When Tl3VSe2S2 (Fmm2) is calculated with TPSS (remark: doubtful: it includes the strain energy of another functional's geometry), the energy of mixing ΔE_mix (reference states: Tl3VSe4 and Tl3VS4, both in space group I-43m) is -0.758 meV/atom.